Computed values

formula  system  theory  remark  equilibrium charge state for any Fermi level position in the Si gap [e]
Si dangling bond back-bonded to three Si atoms, plus added OH, near the HfSiO4/Si(001) interface  0.6 Å deep in Si, interface 2, bottom Si(001)/HfSiO4 interface  HSE06 hybrid DFT  one site in one model; shallow levels aren't counted; a lower structure may be missing; its depth differs with its charge  0.00
a Si dangling bond (backed by three O) with added OH near the interface of SiO2 on Si(001) (model 2)  2.6 Å into the amorphous SiO2 from interface 1  HSE06 hybrid DFT  one site in one model; shallow levels aren't counted; a lower structure may be missing; its depth differs with its charge  0.00